Calculations on SrSnZr2O6 (Pmm2) with PBEsol (remark: doubtful) yield a direction-averaged hole mass mh (harmonic mean) of 2.057 m0.
Calculations on WMo3S6Se2 (Cm) (under biaxial strain of +1.5% in the (100) plane) with r2SCAN+D3(BJ) yield a direction-averaged hole mass mh (harmonic mean) of 0.713 m0, a strain energy of 6.755 meV atom⁻¹ and a mean in-plane normal stress in the tension-positive convention of 3.953 GPa.
With r2SCAN+D3(BJ), we obtain for BiBr (C2/m) (on the lattice of BiI) a direction-averaged hole mass mh (harmonic mean) of 0.776 m0.
With LDA, we obtain for MgZn3O4 (P3m1) (+1.6% uniaxial strain along [1-100], other dimensions held) a direction-averaged hole mass mh (harmonic mean) of 0.639 m0, a strain energy of 1.796 meV atom⁻¹ and a uniaxial stress σ (positive in tension) of 3.476 GPa.
Calculations on SrCdSbF (P4/nmm) with PBEsol (remark: doubtful) yield a direction-averaged hole mass mh (harmonic mean) of 0.282 m0.
Calculations on MgZn3F8 (Immm) with PBE (remark: doubtful) yield a direction-averaged hole mass mh (harmonic mean) of 1.988 m0.
Calculations on HfSnS4 (I2_12_12_1) with PBE yield a direction-averaged hole mass mh (harmonic mean) of 1.331 m0 and an energy relative to the I-4m2 ordering of -4.543 meV atom⁻¹.
Calculations on hafnium titanate (HfTiO4) (R-3m) (same cell size and shape as HfZrO4) with r2SCAN yield a direction-averaged hole mass mh (harmonic mean) of 0.655 m0.
With PBE, we obtain for pre-perovskite PbTiO3 (I4/m) (+1% uniaxial strain along [001]) a direction-averaged hole mass mh (harmonic mean) of 1.199 m0, a strain energy of 0.638 meV atom⁻¹ and a uniaxial stress σ (positive in tension) of 1.369 GPa.
With PBE, we obtain for AlGaPSb (Pm) a direction-averaged hole mass mh (harmonic mean) of 0.294 m0.
Calculations on Ge2N2O (Cmc2_1) (under biaxial strain of +2% in the (001) plane) with PBE (remark: doubtful) yield a direction-averaged hole mass mh (harmonic mean) of 1.593 m0.
With r2SCAN+rVV10, we obtain for NaSb2NbO6 (P4mm) (at 2 GPa) a direction-averaged hole mass mh (harmonic mean) of 1.047 m0.
With GFN1-xTB (tight binding), we obtain for W4S5Se3 (Pm) (+0.5% biaxial strain in the (001) plane) (remark: doubtful) a direction-averaged hole mass mh (harmonic mean) of 0.727 m0.
Calculations on Al4SbAs3 (P3m1) with RPBE+D3 yield a direction-averaged hole mass mh (harmonic mean) of 0.272 m0.
Calculations on Pb4ZnSe5 (I4/mmm) (same cell size and shape as Pb4SnSe5) with PBEsol (remark: doubtful) yield a direction-averaged hole mass mh (harmonic mean) of 0.223 m0.
Calculations on Au2ZnSiS4 (I-42m) (at 2 GPa) with r2SCAN yield a direction-averaged hole mass mh (harmonic mean) of 0.353 m0.
Calculations on GaInO3 (R32) (+1.5% [0001] uniaxial strain, lateral dimensions fixed) with r2SCAN (remark: doubtful) yield a direction-averaged hole mass mh (harmonic mean) of 2.518 m0.
With r2SCAN, we obtain for ZrGeSi2O8 (Cmm2) a direction-averaged hole mass mh (harmonic mean) of 1.755 m0.
Calculations on SnZnSe2 (P-6m2) with rVV10 (remark: doubtful: the gap is so narrow that the bands may be inverted) yield a direction-averaged hole mass mh (harmonic mean) of 0.974 m0.
Calculations on Al2TaSbO8 (P2) with PBE (remark: doubtful) yield a direction-averaged hole mass mh (harmonic mean) of 1.555 m0.
Calculations on Al3AsSb2 (P3m1) with PBE+D3 yield a direction-averaged hole mass mh (harmonic mean) of 0.186 m0.
With vdW-DF-C09, we obtain for ruthenium tetroxide (RuO4) (C2/c) (remark: doubtful) a direction-averaged hole mass mh (harmonic mean) of 2.226 m0.
With GFN1-xTB (tight binding), we obtain for Ti3GeO8 (Cm) (-3% biaxial strain in the (100) plane) (remark: doubtful) a direction-averaged hole mass mh (harmonic mean) of 4.614 m0.
With mBJ, we obtain for Ba2ScGaO4F2 (I4/mmm) (+1% biaxial strain in the (110) plane) (remark: doubtful) a direction-averaged hole mass mh (harmonic mean) of 1.335 m0.